Computed values

1. NaYS₂(101̄4) covered by Ag₂SO₄(011): r2SCAN+rVV10 with HSE06 band edges valence band offset Ev(film) − Ev(substrate) -0.430 eV, conduction band offset Ec(film) − Ec(substrate) -0.449 eV
2. ZrOS(100) covered by MgS(100): r2SCAN+rVV10 with HSE06 band edges valence band offset Ev(film) − Ev(substrate) -0.153 eV, conduction band offset Ec(film) − Ec(substrate) 0.200 eV
3. InAs(110) covered by GaSb(110): r2SCAN+rVV10 with HSE06 band edges valence band offset Ev(film) − Ev(substrate) 0.578 eV, conduction band offset Ec(film) − Ec(substrate) 0.902 eV [observed: the interface of GaSb with InAs: valence band offset 0.51 eV (GaSb's edge is the higher, broken-gap lineup; from measured gap break plus InAs gap), conduction band offset 0.92 eV (in size)]
4. SnO₂(110) covered by NaHF₂(011̄2), coincidence cell 3: r2SCAN+rVV10 with HSE06 band edges valence band offset Ev(film) − Ev(substrate) -1.87 eV, conduction band offset Ec(film) − Ec(substrate) 4.69 eV